Simulation summary

[r2SCAN] VCrRh6 [P4/mmm]: intraband plasma frequency = 5.23 eV, Fermi-surface rms average of v_F = 3.86 ×10⁵ m/s, ρ_0λ product = 7.70 ×10⁻¹⁶ Ω m², minimum unscreened plasma frequency = 4.93 eV, maximum plasma energy ħω_p = 5.37 eV, resistivity scaling figure of merit ρλ for the best axis = 7.36 ×10⁻¹⁶ Ω m²
[r2SCAN] EuHg5 [Cmmm]: intraband plasma frequency = 4.48 eV, Fermi-surface rms average of v_F = 6.42 ×10⁵ m/s, ρ_0λ product = 16.7 ×10⁻¹⁶ Ω m², minimum unscreened plasma frequency = 4.10 eV, maximum plasma energy ħω_p = 4.75 eV, resistivity scaling figure of merit ρλ for the best axis = 15.3 ×10⁻¹⁶ Ω m²
[r2SCAN] LaCe3Y2N6 [C2/m]: intraband plasma frequency = 1.94 eV, Fermi-surface rms average of v_F = 2.00 ×10⁵ m/s, ρ_0λ product = 30.8 ×10⁻¹⁶ Ω m², minimum unscreened plasma frequency = 1.67 eV, maximum plasma energy ħω_p = 2.09 eV, resistivity scaling figure of merit ρλ for the best axis = 26.0 ×10⁻¹⁶ Ω m²
[r2SCAN] SrZn2Ga5 [Immm]: intraband plasma frequency = 4.97 eV, Fermi-surface rms average of v_F = 9.06 ×10⁵ m/s, ρ_0λ product = 19.9 ×10⁻¹⁶ Ω m², minimum unscreened plasma frequency = 3.56 eV, maximum plasma energy ħω_p = 6.68 eV, resistivity scaling figure of merit ρλ for the best axis = 12.1 ×10⁻¹⁶ Ω m²
[r2SCAN] Cu12Sb3AsS16 [Amm2]: intraband plasma frequency = 0.75 eV, Fermi-surface rms average of v_F = 2.06 ×10⁵ m/s, ρ_0λ product = 196 ×10⁻¹⁶ Ω m², minimum unscreened plasma frequency = 0.70 eV, maximum plasma energy ħω_p = 0.80 eV, resistivity scaling figure of merit ρλ for the best axis = 181 ×10⁻¹⁶ Ω m²
[r2SCAN] Sc3NiIr2 [P4/mmm]: intraband plasma frequency = 4.88 eV, Fermi-surface rms average of v_F = 5.83 ×10⁵ m/s, ρ_0λ product = 12.9 ×10⁻¹⁶ Ω m², minimum unscreened plasma frequency = 3.80 eV, maximum plasma energy ħω_p = 6.51 eV, resistivity scaling figure of merit ρλ for the best axis = 8.35 ×10⁻¹⁶ Ω m²
[r2SCAN] HfFeNi4 [F-43m]: intraband plasma frequency = 2.87 eV, Fermi-surface rms average of v_F = 3.11 ×10⁵ m/s, ρ_0λ product = 22.5 ×10⁻¹⁶ Ω m², degree of spin polarization of the current = 70 %
[r2SCAN] Sr3PdAg2 [Pnma]: intraband plasma frequency = 2.12 eV, Fermi-surface rms average of v_F = 3.20 ×10⁵ m/s, ρ_0λ product = 38.2 ×10⁻¹⁶ Ω m², minimum unscreened plasma frequency = 1.94 eV, maximum plasma energy ħω_p = 2.32 eV, resistivity scaling figure of merit ρλ for the best axis = 32.9 ×10⁻¹⁶ Ω m²